Simulation summary

r²SCAN molecular dynamics run on bare amorphous HfO2 plus 2.5 HF/nm², recoil ejection of OH from the surface, whole OH group kicked along the outward surface normal, 3 O–Hf bonds to the surface, group's O atom 1.76 Å below the topmost atom, 1.19 nm² cell, 0 K (remark: not checked against measurements; a learned potential made the glass; the threshold for a recoil of one of its atoms alone could be quite different) finished: recoil energy at the ejection threshold = 8.20 eV, threshold recoil energy normalized to the frozen-atom removal energy = 1.30
r²SCAN molecular dynamics run on initially clean Cu(111) with 4.6 H atoms added per nm², recoil ejection of CuH from the surface, whole-group outward normal kick of CuH (shared ligands counted), surface bonds 9 Cu-Cu + 1 Cu-H + 2 H-Cu, Cu depth 0.91 Å below the highest atom, 0.66 nm² cell at 0 K (remark: this method missed its lab check on differences between elements' cohesive energies; it passes close to another atom) finished: recoil energy at the ejection threshold = 5.10 eV
r²SCAN molecular dynamics run on initially bare cubic TaN(100), then modified (added F: 5.2 per nm²), recoil ejection of F from the surface, PKA: outermost F with 1 F–Ta bond to the surface, direction: outward normal, cell: 0.77 nm², temperature: 0 K (remark: not checked against measurements; the fragment may still share charge with the slab where its flight was stopped; r2SCAN probably overstates the slab's magnetism) finished: recoil energy at the ejection threshold = 6.00 eV, threshold recoil energy normalized to the frozen-atom removal energy = 1.00
r²SCAN molecular dynamics run on GaN(0001) with θ(F) = 3/4 ML, 1 ML being one per top Ga, recoil ejection of Ga from the surface, surface-normal outward recoil, Ga with 3 Ga-N / 2 Ga-F bonds to the surface, 1.78 Å below the topmost atom, lateral cell 1.05 nm², 0 K (remark: not checked against measurements; it passes close to another atom) finished: recoil energy at the ejection threshold = 14.3 eV, threshold recoil energy normalized to the frozen-atom removal energy = 1.36
r²SCAN molecular dynamics run on bare bixbyite Y2O3(111), recoil ejection of O from the surface, kick 25° from the outward normal at a random open azimuth to the O atom, which has 3 O-Y bonds to the surface and is outermost, 1.94 nm² cell at 0 K (remark: not checked against measurements; a weaker kick sends it skimming sideways, and might free it in the end) finished: recoil energy at the ejection threshold = 12.2 eV, threshold recoil energy normalized to the frozen-atom removal energy = 1.28
r²SCAN molecular dynamics run on initially bare TiN(100), then modified (N replaced by O: 8.4 per nm²), recoil ejection of TiO3 from the surface, kick along the outward normal to the group TiO3 as a whole with ligands that it shared with its neighbours, which has 2 Ti-N and 12 O-Ti bonds to the surface and whose Ti lies 0.36 Å below the highest atom, 0.71 nm² cell at 0 K (remark: not checked against measurements; the threshold for a recoil of one of its atoms alone could be quite different) finished: minimum recoil energy for the Ti to leave as TiO2 = 22.8 eV
r²SCAN molecular dynamics run on 2×1-reconstructed Si0.5Ge0.5(100) with one H on each dimer atom, modified by adding O at 6.5 per nm², recoil ejection of SiO from the surface, kick along the outward normal to the group SiO as a whole with ligands that it shared with its neighbours, which has 2 Si-Si, 1 Si-Ge and 1 O-Si bonds to the surface and whose Si lies 3.56 Å below the highest atom, 1.22 nm² cell at 0 K (remark: not checked against measurements; it probably has to squeeze past another atom; the threshold for a recoil of one of its atoms alone could be quite different) finished: recoil energy at the ejection threshold = 10.7 eV, threshold recoil energy normalized to the frozen-atom removal energy = 1.37
r²SCAN molecular dynamics run on monolayer MoS2 decorated with F at 2.9 per nm², recoil ejection of MoF3S from the surface, center-of-mass impulse on MoF3S along the outward normal, with its Mo atom 1.57 Å below the highest atom and 1 Mo-S bond to the substrate, cell area 1.40 nm², T = 0 K (remark: not checked against measurements; the threshold for a recoil of one of its atoms alone could be quite different) finished: recoil energy at the ejection threshold = 2.24 eV, threshold recoil energy normalized to the frozen-atom removal energy = 1.11